{"formula": "HfPdCuGa2", "sg": "I-4m2", "case": "on the lattice of HfPdCuSi2", "xc": "r2SCAN meta-GGA", "remark": "without LO-TO splitting", "highest zone-center phonon [cm-1]": 345}
{"formula": "L12 Pd3Sn", "sg": "Pm-3m", "case": "+3% biaxial strain in the (110) plane", "xc": "DFT-LDA", "remark": "without LO-TO splitting", "highest zone-center phonon [cm-1]": 215}
{"formula": "MgGeN2", "sg": "Cm, no. 8", "xc": "r2SCAN meta-GGA", "remark": "without LO-TO splitting", "highest zone-center phonon [cm-1]": 809}
{"formula": "Cu2Au2Ag", "sg": "C2/c", "case": "+0.75% biaxial strain in the (001) plane", "xc": "EAM (force field)", "remark": "without LO-TO splitting", "highest zone-center phonon [cm-1]": 198}
{"formula": "Cs2NaGaBr6", "sg": "Fm-3m, no. 225", "case": "keeping the Cs2NaInBr6 lattice", "xc": "DFT (PBEsol)", "remark": "without LO-TO splitting", "highest zone-center phonon [cm-1]": 176}
{"formula": "ordered Ba0.25Sr0.75ZnIn", "sg": "Pm, no. 6", "xc": "DFT (PBEsol)", "remark": "without LO-TO splitting", "highest zone-center phonon [cm-1]": 156}
{"formula": "Tl2NaInF6", "sg": "I4/m, no. 87", "xc": "revPBE0", "remark": "without LO-TO splitting", "highest zone-center phonon [cm-1]": 481}
{"formula": "CaMoN2", "sg": "P63/mmc, no. 194", "xc": "PET-MAD-S 1.6+D3(BJ) (machine-learned potential)", "remark": "without LO-TO splitting", "highest zone-center phonon [cm-1]": 748}